Relaxed structures from a DFT study of interstitial Zn at the Ga core of the 30° Shockley partial in GaP (F-43m)

They can include metastable forms and reference structures, such as a clean host or a free molecule. Learned potentials proposed many of the starting structures, and made any amorphous part.

The defect in the perfect supercell (Ga288P288Zn, charge +1, net moment 1 μB), relaxed in r2SCAN:
577
Lattice="20.0321 -18.8864 0 20.0321 18.8864 0 0 0 15.4207" pbc="T T T"
P 20.034 -16.526 0.002
Ga 22.261 -15.74 0.002
P 15.581 -13.378 0.002
P 22.259 -13.379 0.002
Ga 17.807 -12.592 0.002
Ga 24.484 -12.594 0.002
P 11.13 -10.228 0.002
P 17.805 -10.232 0.002
P 24.484 -10.232 0.001
Ga 13.356 -9.442 0.002
Ga 20.029 -9.445 0.002
Ga 26.708 -9.447 0.004
P 13.355 -7.083 0.002
P 20.025 -7.085 0.003
P 26.709 -7.084 0
Ga 8.906 -6.295 0.002
Ga 15.579 -6.296 0.002
Ga 22.245 -6.295 0.006
Ga 28.924 -6.273 0.014
P 8.905 -3.935 0.002
P 15.58 -3.936 0.002
P 22.253 -3.935 0.001
P 28.92 -3.923 0
P 35.617 -3.942 0.004
Ga 4.457 -3.147 0.002
Ga 11.131 -3.149 0.002
Ga 17.805 -3.15 0.001
Ga 24.474 -3.143 0.004
Ga 31.138 -3.143 0.014
P 4.454 -0.787 0.002
P 11.13 -0.789 0.002
P 17.807 -0.79 0.002
P 24.48 -0.785 0.001
P 31.162 -0.785 0.001
P 37.842 -0.787 0.003
Ga 0.006 0.001 0.002
Ga 6.68 -0.002 0.002
Ga 13.356 -0.004 0.002
Ga 20.03 -0.001 0.002
Ga 26.702 0.007 0.004
Ga 33.391 0.004 0.004
P 6.679 2.359 0.002
P 13.357 2.358 0.003
P 20.033 2.359 0.003
P 26.708 2.366 0.002
P 33.388 2.362 0.002
Ga 8.905 3.143 0.002
Ga 15.583 3.14 0.003
Ga 22.257 3.148 0.003
Ga 35.616 3.149 0.002
Ga 28.931 3.16 0.006
P 8.905 5.506 0.003
P 15.584 5.502 0.006
P 22.26 5.508 0.004
P 28.935 5.516 0.004
Ga 11.13 6.289 0.003
Ga 17.81 6.291 0.006
Ga 24.484 6.297 0.003
Ga 31.162 6.299 0.003
P 11.137 8.656 0.003
P 17.811 8.654 0.007
P 24.486 8.657 0.004
Ga 20.038 9.442 0.006
Ga 26.712 9.445 0.003
P 20.04 11.803 0.006
P 26.713 11.805 0.002
Ga 22.267 12.591 0.003
P 22.262 14.952 0.003
Ga 17.814 15.74 0.003
Ga 13.386 9.374 0.052
Ga 15.656 12.585 0.053
P 13.49 11.708 0.224
Ga 18.922 -15.738 1.929
P 18.92 -13.379 1.929
P 25.598 -13.379 1.929
Ga 14.469 -12.59 1.929
Ga 21.146 -12.592 1.929
P 14.467 -10.231 1.929
P 21.145 -10.232 1.928
P 27.824 -10.232 1.929
Ga 10.017 -9.441 1.93
Ga 16.692 -9.444 1.929
Ga 23.369 -9.445 1.929
P 10.017 -7.082 1.93
P 16.69 -7.084 1.929
P 23.367 -7.084 1.927
P 30.055 -7.083 1.925
Ga 12.242 -6.296 1.929
Ga 18.914 -6.297 1.93
Ga 25.59 -6.294 1.929
P 5.568 -3.934 1.93
P 12.242 -3.936 1.929
P 18.917 -3.937 1.929
P 25.59 -3.934 1.928
P 32.277 -3.94 1.925
Ga 7.793 -3.149 1.929
Ga 14.467 -3.15 1.929
Ga 21.139 -3.147 1.929
Ga 27.809 -3.138 1.935
Ga 34.504 -3.146 1.929
P 1.117 -0.786 1.93
P 7.792 -0.788 1.929
P 14.468 -0.789 1.929
P 21.143 -0.787 1.929
P 27.82 -0.781 1.928
P 34.503 -0.787 1.929
Ga 3.343 0 1.93
Ga 10.018 -0.004 1.929
Ga 16.694 -0.005 1.929
Ga 23.366 0.003 1.929
Ga 30.045 0.007 1.93
Ga 36.73 0.002 1.93
P 3.341 2.361 1.929
P 10.017 2.358 1.93
P 16.696 2.355 1.93
P 23.37 2.362 1.93
P 30.048 2.365 1.928
P 36.727 2.361 1.929
Ga 5.567 3.146 1.929
Ga 12.242 3.141 1.93
Ga 18.92 3.145 1.931
Ga 25.593 3.152 1.929
Ga 32.275 3.151 1.929
P 12.246 5.503 1.931
P 18.922 5.506 1.933
P 25.597 5.511 1.93
P 32.275 5.51 1.929
Ga 7.791 6.291 1.93
Ga 14.482 6.259 1.95
Ga 21.148 6.294 1.931
Ga 27.821 6.301 1.931
P 21.15 8.655 1.933
P 27.823 8.66 1.931
Ga 10.016 9.439 1.928
Ga 16.711 9.431 1.944
Ga 23.375 9.444 1.931
P 23.378 11.804 1.931
Ga 25.602 12.592 1.93
P 18.927 14.951 1.931
Ga 21.153 15.741 1.931
Ga 32.281 -6.3 2
P 14.495 8.61 1.97
P 16.747 11.794 1.97
Ga 18.959 12.59 1.95
Ga 28.928 -6.294 3.848
Ga 31.157 -3.141 3.848
P 20.034 -16.526 3.857
Ga 22.261 -15.74 3.857
P 15.582 -13.378 3.856
P 22.259 -13.379 3.856
Ga 17.808 -12.591 3.856
Ga 24.484 -12.594 3.856
P 11.13 -10.229 3.857
P 17.806 -10.231 3.856
P 24.483 -10.232 3.855
Ga 13.355 -9.443 3.857
Ga 20.03 -9.444 3.855
Ga 26.707 -9.446 3.855
P 13.354 -7.083 3.857
P 20.029 -7.084 3.855
P 26.707 -7.084 3.853
Ga 8.906 -6.295 3.857
Ga 15.577 -6.296 3.856
Ga 22.252 -6.295 3.853
P 8.905 -3.935 3.857
P 15.579 -3.936 3.857
P 22.253 -3.935 3.855
P 28.934 -3.933 3.851
P 35.618 -3.936 3.855
Ga 4.458 -3.146 3.858
Ga 11.13 -3.15 3.857
Ga 17.804 -3.149 3.856
Ga 24.474 -3.144 3.854
P 4.455 -0.786 3.857
P 11.13 -0.789 3.857
P 17.806 -0.79 3.857
P 24.481 -0.785 3.855
P 31.162 -0.783 3.853
P 37.842 -0.787 3.857
Ga 0.005 0.001 3.857
Ga 6.681 -0.001 3.857
Ga 13.355 -0.005 3.857
Ga 20.029 0 3.857
Ga 26.703 0.007 3.854
Ga 33.389 0.004 3.855
P 6.679 2.36 3.857
P 13.357 2.356 3.858
P 20.032 2.36 3.858
P 26.708 2.365 3.856
P 33.388 2.363 3.856
Ga 8.905 3.144 3.857
Ga 15.587 3.128 3.864
Ga 22.256 3.149 3.857
Ga 35.615 3.15 3.856
Ga 28.933 3.154 3.854
P 8.905 5.506 3.857
P 15.594 5.484 3.872
P 22.259 5.509 3.859
P 28.935 5.512 3.856
Ga 11.131 6.288 3.857
Ga 17.815 6.285 3.865
Ga 24.484 6.298 3.858
Ga 31.161 6.298 3.856
P 17.821 8.647 3.869
P 11.132 8.653 3.855
P 24.486 8.657 3.859
Ga 13.361 9.428 3.871
Ga 20.046 9.439 3.865
Ga 26.711 9.447 3.858
P 13.372 11.793 3.897
P 20.06 11.8 3.872
P 26.713 11.806 3.858
Ga 15.598 12.591 3.871
Ga 22.279 12.592 3.865
P 22.264 14.952 3.858
Ga 17.814 15.74 3.857
Ga 18.922 -15.738 5.784
P 18.92 -13.378 5.784
P 25.597 -13.38 5.783
Ga 14.469 -12.589 5.784
Ga 21.145 -12.593 5.783
P 14.468 -10.23 5.784
P 21.143 -10.232 5.783
P 27.822 -10.233 5.782
Ga 10.017 -9.441 5.784
Ga 16.693 -9.444 5.783
Ga 23.367 -9.445 5.781
P 10.018 -7.082 5.785
P 16.69 -7.084 5.783
P 23.364 -7.084 5.78
P 30.047 -7.085 5.775
Ga 12.242 -6.296 5.785
Ga 18.913 -6.297 5.78
Ga 25.586 -6.293 5.774
Ga 32.269 -6.291 5.78
P 5.569 -3.934 5.785
P 12.242 -3.936 5.785
P 18.916 -3.936 5.783
P 25.591 -3.933 5.779
P 32.276 -3.932 5.775
Ga 14.467 -3.15 5.784
Ga 7.794 -3.148 5.785
Ga 21.139 -3.147 5.782
Ga 27.812 -3.14 5.771
Ga 34.505 -3.143 5.778
P 1.117 -0.787 5.784
P 7.792 -0.788 5.785
P 14.468 -0.79 5.785
P 21.143 -0.787 5.784
P 27.819 -0.782 5.779
P 34.502 -0.785 5.782
Ga 3.343 0 5.785
Ga 10.018 -0.003 5.785
Ga 16.695 -0.008 5.788
Ga 23.365 0.003 5.782
Ga 30.043 0.01 5.775
Ga 36.73 0.003 5.783
P 3.341 2.36 5.784
P 10.018 2.358 5.784
P 16.698 2.351 5.792
P 23.37 2.362 5.784
P 30.047 2.367 5.781
P 36.727 2.362 5.784
Ga 5.566 3.145 5.784
Ga 12.244 3.141 5.785
Ga 18.921 3.143 5.788
Ga 25.593 3.153 5.782
Ga 32.274 3.153 5.781
P 12.245 5.503 5.784
P 18.925 5.503 5.792
P 25.597 5.512 5.785
P 32.275 5.511 5.783
Ga 7.79 6.29 5.783
Ga 14.475 6.277 5.789
Ga 21.15 6.293 5.789
Ga 27.821 6.302 5.782
P 14.481 8.638 5.79
P 21.153 8.653 5.792
P 27.823 8.66 5.784
Ga 10.014 9.437 5.778
Ga 16.705 9.436 5.792
Ga 23.378 9.443 5.789
P 16.715 11.799 5.79
P 23.383 11.803 5.792
Ga 18.94 12.591 5.79
Ga 25.606 12.592 5.788
P 18.926 14.951 5.784
Ga 21.153 15.74 5.785
P 20.034 -16.526 7.711
Ga 22.261 -15.74 7.711
P 15.581 -13.377 7.711
P 22.258 -13.38 7.711
Ga 17.807 -12.591 7.711
Ga 24.483 -12.595 7.71
P 11.13 -10.228 7.712
P 17.805 -10.231 7.711
P 24.479 -10.233 7.709
Ga 13.356 -9.442 7.712
Ga 20.029 -9.445 7.71
Ga 26.702 -9.449 7.705
P 13.355 -7.083 7.712
P 20.022 -7.085 7.708
P 26.697 -7.085 7.704
Ga 8.908 -6.295 7.714
Ga 15.58 -6.296 7.711
Ga 22.241 -6.295 7.701
Ga 28.913 -6.288 7.682
P 8.905 -3.935 7.713
P 15.58 -3.937 7.712
P 22.252 -3.935 7.709
P 28.929 -3.93 7.699
P 35.62 -3.933 7.705
Ga 17.805 -3.151 7.712
Ga 4.457 -3.148 7.713
Ga 11.131 -3.149 7.712
Ga 24.472 -3.143 7.702
Ga 31.148 -3.129 7.681
P 4.454 -0.787 7.712
P 11.13 -0.789 7.712
P 17.807 -0.792 7.715
P 24.479 -0.784 7.709
P 31.16 -0.774 7.704
P 37.843 -0.785 7.711
Ga 0.006 0.001 7.712
Ga 6.68 -0.002 7.712
Ga 13.356 -0.005 7.712
Ga 20.031 -0.002 7.713
Ga 26.701 0.008 7.703
Ga 33.39 0.01 7.705
P 6.679 2.359 7.712
P 13.357 2.357 7.712
P 20.034 2.358 7.715
P 26.708 2.367 7.709
P 33.388 2.366 7.709
Ga 8.904 3.142 7.712
Ga 15.583 3.14 7.716
Ga 22.258 3.147 7.713
Ga 28.93 3.163 7.702
Ga 35.616 3.151 7.71
P 8.904 5.504 7.71
P 15.586 5.502 7.719
P 22.261 5.507 7.716
P 28.934 5.519 7.709
Ga 11.13 6.284 7.711
Ga 17.811 6.29 7.718
Ga 24.486 6.297 7.714
Ga 31.162 6.3 7.71
P 11.13 8.649 7.705
P 17.813 8.652 7.721
P 24.488 8.656 7.716
Ga 13.363 9.408 7.712
Ga 20.04 9.441 7.718
Ga 26.713 9.445 7.714
P 13.398 11.773 7.655
P 20.041 11.802 7.72
P 26.715 11.805 7.715
Ga 15.617 12.595 7.712
Ga 22.267 12.591 7.717
P 22.263 14.951 7.713
Ga 17.818 15.742 7.711
Ga 32.309 -6.32 9.519
Ga 18.923 -15.738 9.639
P 18.919 -13.378 9.639
P 25.595 -13.382 9.639
Ga 14.47 -12.588 9.639
Ga 21.145 -12.594 9.638
P 14.468 -10.229 9.639
P 21.141 -10.233 9.638
P 27.815 -10.237 9.634
Ga 10.018 -9.442 9.64
Ga 16.694 -9.443 9.639
Ga 23.364 -9.449 9.635
P 10.019 -7.082 9.641
P 16.692 -7.083 9.639
P 23.345 -7.087 9.63
P 30.03 -7.092 9.616
Ga 12.244 -6.296 9.64
Ga 18.915 -6.297 9.638
Ga 25.554 -6.29 9.608
P 5.567 -3.935 9.641
P 12.243 -3.936 9.64
P 18.917 -3.937 9.639
P 25.584 -3.932 9.633
P 32.278 -3.915 9.614
Ga 7.793 -3.149 9.64
Ga 14.468 -3.15 9.64
Ga 21.14 -3.147 9.637
Ga 27.8 -3.132 9.611
Ga 34.519 -3.132 9.627
P 1.116 -0.787 9.64
P 7.792 -0.788 9.64
P 14.469 -0.789 9.64
P 21.144 -0.788 9.64
P 27.816 -0.776 9.634
P 34.503 -0.777 9.634
Ga 3.343 -0.001 9.64
Ga 10.018 -0.004 9.64
Ga 16.694 -0.004 9.641
Ga 23.367 0.002 9.638
Ga 30.03 0.037 9.61
Ga 36.735 0.006 9.638
P 3.34 2.359 9.639
P 10.017 2.358 9.639
P 16.696 2.356 9.643
P 23.371 2.361 9.64
P 30.044 2.386 9.631
P 36.728 2.364 9.639
Ga 5.566 3.143 9.639
Ga 12.244 3.139 9.64
Ga 18.921 3.145 9.642
Ga 25.594 3.152 9.638
Ga 32.277 3.157 9.636
P 12.245 5.502 9.638
P 18.923 5.506 9.645
P 25.598 5.511 9.641
P 32.276 5.514 9.639
Ga 7.789 6.284 9.637
Ga 14.472 6.285 9.646
Ga 21.148 6.294 9.643
Ga 27.823 6.3 9.64
P 14.474 8.651 9.649
P 21.15 8.655 9.645
P 27.825 8.659 9.641
Ga 10.008 9.421 9.627
Ga 16.702 9.438 9.648
Ga 23.376 9.443 9.643
P 16.701 11.801 9.649
P 23.376 11.804 9.644
Ga 18.931 12.591 9.646
Ga 25.602 12.592 9.642
P 18.926 14.951 9.639
Ga 21.154 15.739 9.64
Ga 28.782 -6.328 11.527
Ga 31.142 -2.999 11.527
P 20.033 -16.526 11.567
Ga 22.259 -15.743 11.567
P 15.584 -13.372 11.567
P 22.254 -13.383 11.567
Ga 17.81 -12.589 11.567
Ga 24.478 -12.603 11.567
P 11.131 -10.229 11.568
P 17.806 -10.23 11.567
P 24.47 -10.242 11.566
Ga 26.694 -9.477 11.565
Ga 13.356 -9.442 11.567
Ga 20.031 -9.444 11.567
P 13.355 -7.083 11.568
P 20.027 -7.084 11.567
P 26.606 -7.113 11.556
Ga 8.906 -6.295 11.568
Ga 15.58 -6.296 11.567
Ga 22.248 -6.294 11.566
P 8.905 -3.935 11.568
P 15.58 -3.936 11.567
P 22.252 -3.935 11.566
P 28.913 -3.921 11.556
P 35.625 -3.925 11.555
Ga 4.456 -3.148 11.568
Ga 11.131 -3.149 11.567
Ga 17.805 -3.15 11.567
Ga 24.472 -3.143 11.564
P 4.454 -0.788 11.568
P 11.13 -0.788 11.567
P 17.807 -0.79 11.568
P 24.481 -0.785 11.566
P 37.842 -0.784 11.567
P 31.156 -0.683 11.557
Ga 0.007 0.001 11.567
Ga 6.68 -0.003 11.567
Ga 13.356 -0.004 11.568
Ga 20.031 -0.001 11.568
Ga 26.702 0.009 11.564
Ga 33.413 0.025 11.566
P 6.678 2.358 11.567
P 13.356 2.358 11.568
P 20.033 2.359 11.569
P 26.708 2.366 11.566
P 33.393 2.377 11.566
Ga 8.904 3.14 11.567
Ga 15.583 3.141 11.57
Ga 22.257 3.148 11.568
Ga 28.931 3.158 11.567
Ga 35.621 3.157 11.567
P 8.902 5.503 11.567
P 15.585 5.503 11.572
P 22.26 5.508 11.57
P 28.936 5.515 11.568
Ga 11.129 6.275 11.566
Ga 17.811 6.291 11.572
Ga 24.485 6.297 11.569
Ga 31.162 6.299 11.567
P 11.124 8.642 11.555
P 17.811 8.653 11.574
P 24.487 8.657 11.57
Ga 13.345 9.416 11.573
Ga 20.039 9.441 11.572
Ga 26.712 9.445 11.569
P 13.366 11.797 11.565
P 20.039 11.802 11.573
P 26.713 11.805 11.569
Ga 15.604 12.611 11.573
Ga 22.266 12.591 11.57
P 22.262 14.951 11.569
Ga 17.826 15.745 11.566
Ga 31.343 -5.643 11.924
Ga 18.923 -15.739 13.495
P 18.919 -13.379 13.495
P 25.597 -13.38 13.495
Ga 14.47 -12.588 13.495
Ga 21.145 -12.594 13.495
P 14.468 -10.229 13.495
P 21.142 -10.233 13.495
P 27.823 -10.232 13.495
Ga 10.018 -9.442 13.495
Ga 16.693 -9.443 13.495
Ga 23.365 -9.448 13.497
P 10.018 -7.082 13.495
P 16.692 -7.084 13.495
P 23.353 -7.086 13.498
P 30.029 -7.089 13.491
Ga 12.243 -6.296 13.495
Ga 18.915 -6.297 13.495
Ga 25.566 -6.29 13.515
P 5.568 -3.935 13.495
P 12.243 -3.936 13.495
P 18.918 -3.937 13.494
P 25.585 -3.933 13.492
P 32.276 -3.914 13.493
Ga 7.793 -3.149 13.495
Ga 14.468 -3.15 13.495
Ga 21.14 -3.147 13.495
Ga 27.801 -3.133 13.499
Ga 34.53 -3.145 13.483
P 1.116 -0.787 13.495
P 7.792 -0.788 13.495
P 14.469 -0.789 13.495
P 21.144 -0.788 13.495
P 27.817 -0.777 13.492
P 34.502 -0.786 13.496
Ga 3.343 -0.001 13.495
Ga 10.018 -0.003 13.495
Ga 16.694 -0.004 13.495
Ga 23.366 0.003 13.494
Ga 30.034 0.027 13.515
Ga 36.734 0.003 13.496
P 3.34 2.36 13.495
P 10.018 2.358 13.495
P 16.696 2.356 13.496
P 23.37 2.362 13.495
P 30.046 2.378 13.498
P 36.727 2.362 13.495
Ga 5.567 3.144 13.495
Ga 12.244 3.141 13.496
Ga 18.92 3.145 13.497
Ga 25.594 3.152 13.495
Ga 32.277 3.155 13.497
P 12.244 5.505 13.496
P 18.922 5.506 13.499
P 25.598 5.511 13.496
P 32.275 5.513 13.495
Ga 7.791 6.287 13.496
Ga 14.471 6.288 13.498
Ga 21.147 6.294 13.498
Ga 27.822 6.3 13.496
P 14.471 8.654 13.505
P 21.149 8.655 13.499
P 27.824 8.659 13.496
Ga 10.025 9.415 13.482
Ga 16.7 9.439 13.501
Ga 23.375 9.443 13.497
P 16.697 11.803 13.505
P 23.377 11.804 13.497
Ga 18.928 12.59 13.499
Ga 25.602 12.592 13.496
P 18.924 14.951 13.497
Ga 21.152 15.739 13.496
Zn 32.501 -6.443 13.834
